{"compound": "triclinic C₅H₅NSe₃", "space_group": "P1̄", "method": "PET-OMat-S+D3(BJ) (machine-learned potential)", "incompressibility [GPa]": 13}
{"compound": "tetragonal Al₂FeIr₂MnNb₂", "space_group": "P4̄m2", "system": "+1.5% biaxial strain in the (001) plane", "method": "MS1", "magnetization M [Bohr magnetons per atom]": 0.12}